| Crystal | Symmetry | Case | Functional | Remark | Calculated band gap [eV] |
|---|---|---|---|---|---|
| LaInS2 | R-3m, rhombohedral | +3% equibiaxial strain in (0001) | GW (G0W0 from PBEsol) | - | 2.19 |
| Y4PtGa3 | Imm2 | at 2 GPa | DFT (PBEsol) | - | 0.00 |
| HfZn3Ga3 | R-3m | - | hybrid DFT (HSE06) | - | 0.00 |
| HfSeTe | I212121, orthorhombic | - | hybrid DFT (HSE06) | - | 1.97 |
| Ti2ZrSeTe5 | P3m1, trigonal | at the lattice parameters of Hf2ZrSeTe5 | HSE06+D3(BJ) | - | 0.00 |
| Ti5MoCo4 | P4/mmm, tetragonal | +1.5% equibiaxial strain in (001) | OFR2 | - | 0.00 |
| WIrO4 | Cmmm, orthorhombic | +1% equibiaxial strain in (100) | LDA (VWN) | - | 0.00 |
| C4H5BrClN3 | P-1, triclinic | - | DD-r²SCANH | - | 4.99 |
| CaTiF5 | C2/c, monoclinic | - | HISS | - | 4.84 |
| Sn2Cd2S3Se | P4/mmm, tetragonal | - | hybrid DFT (HSE06) | - | 0.00 |
| CoIn6 | P4/mmm, tetragonal | +2% strain along [100], no Poisson relaxation | hybrid DFT (HSE06) | - | 0.00 |
| ordered In0.5Al0.5Bi | Amm2, orthorhombic | - | hybrid DFT (HSE06) | - | 0.00 |
| Zr3PtNiZnAl3 | P-6, hexagonal | - | HISS | - | 0.00 |
| BeCdSnO4 | I-4, tetragonal | - | hybrid DFT (HSE06) | - | 3.26 |
| Sr3In2O5Se | P4/mmm | - | SCAN0 | - | 2.97 |
| GaBN2 | P-6m2, hexagonal | - | HSE12s | - | 2.73 |
| SrCaCuO2F2 | Cmcm, orthorhombic | - | hybrid DFT (HSE06) | - | 0.00 |
| SrBi4O6Br2 | I4/mmm, tetragonal | - | HSE06+D3(BJ) | doubtful | 0.62 |
| ZrSnTe4 | Cmc21 | +2.25% uniaxial strain along [010] | B1WC | - | 0.90 |
| TaCo | P21/m, monoclinic | - | hybrid DFT (HSE06) | - | 0.00 |
| GaAl3BP5 | R3m, rhombohedral | +1% equibiaxial strain in (10-10) | DFT (r2SCAN) | - | 1.23 |
| CuGeF4 | C2/c, monoclinic | at 3 GPa | HISS | - | 4.08 |
| SrCuMnGe2 | I-4m2, tetragonal | [001] axis strained uniaxially by +1% | hybrid DFT (HSE06) | - | 0.00 |
| AgCu3Zn4 | P4/mmm | -0.75% uniaxial strain along [001] | DFT (PBEsol) | - | 0.00 |
| BaZnGa2In | I-4m2, tetragonal | at the lattice parameters of BaZnGa2Al | BLYP | - | 0.00 |
| Hg3Cd5S7Se | P3m1, trigonal | - | MS2 | - | 0.40 |
| MgLa2CoCu | P4/mmm | - | hybrid DFT (HSE06) | - | 0.00 |
| Ni5Sn2 | P4/mmm, tetragonal | at the lattice parameters of Pt5Sn2 | hybrid DFT (HSE06) | - | 0.00 |
| Zr6MoWN12 | Cm, monoclinic | +1.5% strain along [010], no Poisson relaxation | DFT (r2SCAN) | - | 1.86 |
| Ca5Bi2O2 | P4/mmm | - | TPSSh | - | 1.27 |
| Nb8Au | I4/mmm | -1% biaxial strain in the (001) plane | DFT (PBEsol) | - | 0.00 |
| Sc2In2P3F3 | C2, monoclinic | - | evGW0@r²SCAN | - | 1.42 |